Mg3ZnO4 [#31] by r²SCAN → magnetic moment 0.00 μB per atom
Ag3Ga3W2O12 [#230] by r²SCAN → volume 12.5 Å³ per atom
GaTiTe [#129] by r²SCAN → formation energy -0.54 eV per atom
silicon monosulfide [#63], (010) surface by r2SCAN+rVV10 → ionization energy 5.07 eV
wurtzite silicon carbide by r²SCAN → density 3.22 g/cm³, cohesive energy 6.44 eV/atom; vs experimental value: density 3.2 g/cm³ (2H wurtzite, single crystal, X-ray density, X-ray diffraction); SiC (zinc blende, F-43m): cohesive energy 1185 kJ/mol
Sc3Si2S [#59] by r²SCAN → formation energy -1.29 eV per atom
Li3Ba2AgTe4 [P-3m1] by the study of doping limits (r2SCAN+rVV10, against HSE06's band edges) → p-type doping limit above the valence-band top 0.43 eV, n-type doping limit below the conduction-band bottom 1.15 eV
CuZn7Ta16O48 [#12] by r2SCANh (remark: the magnetic order is undecided) → magnetic moment 0.01 μB per atom
C4H2BN [#160] by r2SCAN+rVV10 → bulk modulus 124 GPa
Sc3Hf7C9 [#166] by r²SCAN → density 9.85 g/cm³, energy above competing phases 58 meV/atom, cohesive energy 7.49 eV/atom, states at Fermi level 0.26 per eV per atom
Ca4NiAu7 [#6] by r²SCAN → density 10.21 g/cm³, energy above competing phases 56 meV/atom, cohesive energy 3.75 eV/atom, states at Fermi level 0.33 per eV per atom
CuZn32Te32 [#160] by r²SCAN (remark: the magnetic order is undecided) → magnetic moment 0.01 μB per atom